[r²SCAN] Ca2Pd3ZnGe4 (calcium palladium zinc germanide) (P-4m2): unscreened Drude plasma energy = 5.32 eV, minimum Drude plasma frequency over polarization directions = 4.17 eV, position of the lowest plasmon resonance = 13.81 eV, localised surface plasmon Q factor (−ε1/ε2) for 633 nm light = 1.0, absorptance averaged over the solar spectrum in the opaque limit = 33 %, T_lum (film thickness 10 nm) = 45 %
[r²SCAN] Dy-Cd compound DyCd2 (P6/mmm): shear modulus = 34.8 GPa, elastic modulus = 88.1 GPa, Poisson ratio (ν) = 0.26, calculated density = 8.93 g/cm^3, bulk modulus (K) = 59.6 GPa, universal anisotropy index (5G_V/GR + KV/KR − 6) = 0.49
[r²SCAN] Chevrel-phase TmMo6S8: Fermi-level DOS projected onto Tm 5d orbitals (per eV per Tm atom) = 0.13, Fermi-level DOS projected onto Mo 4d orbitals (per eV per Mo atom) = 0.63, Fermi-level DOS projected onto S 3p orbitals (per eV per S atom) = 0.17
[r²SCAN+rVV10] KNaSe (potassium sodium selenide) (Pnma): average K Bader charge = 0.77 e, average Na Bader charge = 0.82 e, average Se Bader charge = -1.59 e
[r²SCAN] Zr4AuC3 (zirconium gold carbide) (P63/mmc) (remark: metallic, and in good metals electrons carry most of the heat): B/G = 2.05, longitudinal speed of sound = 6.00 km s⁻¹, shear wave velocity = 3.26 km s⁻¹, Debye sound velocity vD = 3.64 km s⁻¹, Debye temperature θD = 439 K, minimum phonon thermal conductivity = 1.1 W/mK
[r²SCAN+rVV10] Sb4 Se3 (R-3m): nearest-neighbour bond length d(Sb–Se) = 2.82 angstrom, Sb–Sb nearest-neighbor distance = 2.86 angstrom
[r²SCAN] Ag2Sc2HfS6 (silver scandium hafnium sulfide) (P-31m): ⟨V_Bader⟩(Ag) = 18.6 Å3, ⟨V_Bader⟩(Sc) = 9.8 Å3, ⟨V_Bader⟩(Hf) = 12.3 Å3, ⟨V_Bader⟩(S) = 26.1 Å3
[GW (G₀W₀@r²SCAN)] barium borophosphate (BaBPO5) (P3221): calculated VBM–CBM gap = 8.9 eV
[r²SCAN+rVV10] Rb2Y2ZrS6 (rubidium yttrium zirconium sulfide) (C2/m): per-atom electron population of the occupied Rb(4p) states = 6.0, normalized first moment of the occupied Rb 4p projected density of states about the VBM = -10.13 eV, per-atom electron population of the occupied Y(4d) states = 1.8, per-atom electron population of the occupied Zr(4d) states = 2.5, per-atom electron population of the occupied S(3p) states = 4.9, normalized first moment of the occupied S 3p projected density of states about the VBM = -1.64 eV
[r²SCAN+U] Sr3TiMo2O9 (strontium titanium molybdenum oxide) (C2): bulk elastic modulus = 180 GPa
[r²SCAN] MoRu3 (P63/mmc): plasma frequency = 5.66 eV, RMS Fermi velocity = 4.14 ×10⁵ m/s, figure of merit ρ0λ = 6.94 ×10⁻¹⁶ Ω m², plasma frequency along the direction where it is lowest = 4.99 eV, largest intraband plasma frequency = 6.81 eV, figure of merit ρλ along the optimal transport axis = 4.69 ×10⁻¹⁶ Ω m²
[r²SCAN+rVV10] Cs4CuAuAs2 (cesium copper gold arsenide) (C2/m): convex hull distance ΔE_hull = 0.0 meV atom⁻¹, cohesive energy = 2.68 eV per atom, calculated density = 5.68 g/cm^3, spin-orbit-corrected formation energy per atom = -0.535 eV per atom
[r²SCAN] La3Rh9P2 (lanthanum rhodium phosphide) (P-3m1): average La Bader charge = 1.52 e, average Rh Bader charge = -0.49 e, average P Bader charge = -0.09 e
[r²SCAN] Y3ThRu4 (R-3m): calculated VBM–CBM gap = 0.0 eV
[r²SCAN] La-Sc-Ni compound LaScNi2 (R-3m): C_abs/V of a small sphere in water (400–700 nm) = 18 μm²/μm³, C_abs/V of a small sphere in water (700–1350 nm) = 4.9 μm²/μm³
[r²SCAN] Ta-Ir compound TaIr2 (C2/m): reflectivity at 450 nm = 57 %, reflectivity at 550 nm = 56 %, reflectivity at 633 nm = 56 %, reflectivity at 650 nm = 56 %
[r²SCAN] C1 N2 S2 Y6 (C2/m): reflectivity at 450 nm = 22 %, reflectivity at 550 nm = 30 %, reflectivity at 633 nm = 33 %, reflectivity at 650 nm = 32 %
[r²SCAN+rVV10] Br2 Cl4 Tl2 Zr1 (C2/m): CBM effective mass = 2.10 m_0
[r²SCAN] Ru-Cu-Ga compound RuCuGa2 (Cmme): ⟨V_Bader⟩(Ru) = 16.9 Å3, ⟨V_Bader⟩(Cu) = 12.2 Å3, ⟨V_Bader⟩(Ga) = 12.2 Å3
[r²SCAN+rVV10] Cs2TlAg2Br7 (cesium thallium silver bromide) (I4/mmm): C_abs/V of a small sphere in water (400–700 nm) = 8.4 μm²/μm³, C_abs/V of a small sphere in water (700–1350 nm) = 27 μm²/μm³
[r²SCAN] Zr4Fe7Si6 (zirconium iron silicide) (Im-3m): magnetic moment = 0.0 μB per atom
[r²SCAN+rVV10] As1 Cr1 Te4 (P2/m): (ρλ)_max (worst transport axis) = 62.6 ×10⁻¹⁶ Ω m²
[r²SCAN+rVV10] skutterudite Sn3Ir2Te3: nearest-neighbour bond length d(Sn–Ir) = 2.59 angstrom, nearest-neighbour bond length d(Ir–Te) = 2.65 angstrom
[r²SCAN] Mg2GaNbN4 (magnesium gallium niobium nitride) (Pmn21): mean atomic volume = 13 Å³ per atom